Simulation summary

When the reaction CH2CCHC* → CH2C* + CHC* on Ir(111) precovered with 3.9 O per nm² (1.03 nm² cell) is calculated with RPBE//rev-vdW-DF2, the activation energy from the adsorbed reactant is 1.44 eV, the activation barrier for the back reaction starting from separately adsorbed products is 0.96 eV and the transition-state energy relative to that on the clean surface, both referenced to the gas phase is 0.46 eV.
When the reaction Rh(C2H4)(acac)* → Rh(acac)* + C2H4* on Rh(100) (acac: acetylacetonate) is calculated with RPBE//rev-vdW-DF2, the activation energy from the adsorbed reactant is 0.76 eV.
We ran optB88-vdW//rev-vdW-DF2 on the dissociation of adsorbed SiCH₂CHCH₂ into adsorbed CH₂CHCH₂ and Si on Co/Si-terminated CoSi₂(110) (remark: the same calculation in rev-vdW-DF2 missed its lab check) and found that its activation energy from the adsorbed reactant is 0.83 eV.
We ran rev-vdW-DF2 on NiCl₂* decomposition to NiCl* + Cl* over Ni/Si-terminated NiSi(111) with 2.6 atoms/nm² of predeposited silicon (periodic surface cell of 1.16 square nanometres) (remark: this method missed its lab check on clean surfaces' barriers; it may split as it lands) and found that its activation energy from the adsorbed reactant is 0.23 eV.